## Al5 Ga1 Sb6(010) slab (space group Cm), 19.8 Å thick film
DFT (PBE) results
average distance from each atom to its closest neighbor: 2.688 Å
film thickness measured between the outermost atomic centers: 18.18 Å
min. internuclear distance: 2.665 Å

## hexagonal lutetia(0001) slab, 5.7 Å thick film
DFT (PBEsol) results
electron affinity: 3.16 eV
experimental value: Lu2O3 (Ia-3): electron affinity = 2 eV